Computed values

polar Pca2₁ phase of Hf0.5Zr0.5O2 with 3.12 cat.% Sc and H on 1.56% of anion sites, 0 GPa, one Zr16Hf15ScO63H quasirandom supercell, spatially uniform +P to −P switching, cross-plane oxygen motion through Pbcm by HSE06 on r²SCAN+rVV10 geometries (remark: not checked against measurements) => switching barrier 175.5 meV per formula unit
AlN, Zr-Ca pair (Zr_Al–Ca_Al), charge +1, spin 1/2, about C1 symmetry, nucleus: Zr with 4 N at 1.99 to 2.07 Å, part of the defect, 4.73 Å from the atom with the most spin by r²SCAN on HSE06 geometries (remark: the isotropic part lacks core polarization; in a test radical the isotropic part was over 25% off the all-electron value) => axial ⁹¹Zr hyperfine coupling b (A∥ = a + 2b) -0.06 MHz
a-In-Zn-O (cation ratio In:Zn = 1:1), O atom (bonded to 1 In and 2 Zn; 2.95 Å from the defect) at interstitial H (charge -1; as H on metal; nearest metals Zn at 1.6 Å, In at 2.0 Å, Zn at 2.4 Å, Zn at 2.7 Å and Zn at 3.1 Å) by LAK on r²SCAN geometries (remark: such values missed their lab check; a learned potential made the glass; usually not the lowest form at this charge; includes a lasting rearrangement of the glass) => quadrupole coupling C_Q of ¹⁷O -4.04 MHz
a Ga vacancy near the interface of HfO2 on GaN(0001), 0.9 Å into the GaN from interface 1, the Ga face, (0001), of GaN against HfO2, at a site bonded to 3 N + 1 O by DFT-HSE06 (remark: one site in one model; this method missed its lab check) => isotropic N-14 hyperfine coupling of the atom with the most spin (charge state -1) 18.6 MHz
a-Ga2O3, O atom (bonded to 3 Ga; 2.60 Å from the defect) at an O vacancy holding two H (charge 0; as two H on metals; the missing O was bonded to 3 Ga; nearest metals Ga at 1.9 Å, Ga at 2.2 Å, Ga at 2.6 Å, Ga at 2.7 Å and Ga at 2.9 Å) by DFT-r2SCAN (remark: not checked against measurements; a learned potential made the glass; with the core hole its sign may differ) => initial-state O 1s binding-energy shift (relative to its element's mean in the defect-free film) 0.82 eV, initial-state O 1s binding-energy shift (relative to the same atom without the defect) 0.53 eV
zinc-blende SiGe [No. 216], H-vacancy pair (H_i–Va_Si), chemically ordered alloy, total spin moment of 2 μ_B in the -1 charge state and 1 μ_B in the -2 charge state by DD-r²SCAN (remark: the spin is unsure; from an extrapolated curve; such barriers missed their lab check, and real ones can be far lower) => classical capture barrier from the configuration-coordinate curves (electron capture at charge -1) 0.02 eV, classical capture barrier from the configuration-coordinate curves (hole capture at charge -2) 1.26 eV
amorphous SiO2 with a surface OH density of 4.1 nm⁻², band of the Si-O stretch of OH bonded to Si (mixed with the bend of OH bonded to Si; the lower in wavenumber of 2 such; one mode per cell) at the reacting site after the step O-H* + Si(nPr)Cl3 → O-Si(nPr)Cl2* + HCl, cell area 1.5 nm² by r²SCAN+rVV10 (remark: one small patch, and a learned potential made the glass; the product may have lower forms) => mean length of the stretching bonds 1.627 Å, Cartesian force constant between the bond's two atoms (along the bond) 26.4 eV/Å², share of the named motion in the band 35 %
bulk SrF2 [Fm-3m], etch reaction SrF2(s) + PMe3(g) → SrF2(PMe3)(g) by ωB97M-V//r²SCAN+rVV10 (remark: only r2SCAN+rVV10 has a lab check's verdict) => overall reaction energy per atom removed 3.89 eV
AlH(CH3)2 on the θ-CuAl2(101) surface terminated by Al and Cu by r²SCAN+rVV10//rev-vdW-DF2 (remark: the same calculation in rev-vdW-DF2 missed its lab check on binding energies) => harmonic free energy of adsorption at 10 Pa (200 °C) -0.38 eV, harmonic free energy of adsorption at 10 Pa (300 °C) -0.12 eV, harmonic free energy of adsorption at 10 Pa (400 °C) 0.13 eV
Mo replacing Si at the (112)[1-10] STGB in C11b WSi2, 1 solute atom per 0.82 nm² by DFT-PBEsol (remark: not checked against measurements; the solute relaxes over 1 Å off that site) => segregation energy from a substitutional site in bulk WSi2 (negative if bound) (most stable site) -2.82 eV
4H-SiC [No. 186], vacancy-P pair (Va_Si–P_Si), hk configuration on Si sites, total magnetic moment 2 μ_B for q = -1 and 1 μ_B for q = -2 by DFT-r2SCAN => mass-weighted displacement ΔQ between the charge states (-1/-2) 0.63 amu^½ Å, largest displacement of an atom between the charge states (-1/-2) 0.05 Å
baddeleyite-type HfO2, vacancy-Ba pair (Va_O–Ba_Hf), charge -1, spin 1/2, on the O site with 3 Hf at a mean 2.08 Å, about C1 symmetry, nucleus: O with 4 Hf at 2.07 to 2.25 Å, 5.52 Å from the atom with the most spin by DD-PBE0 on HSE06 geometries (remark: the sign means little, as η is near 1) => quadrupole coupling eQVzz/h of ¹⁷O 0.87 MHz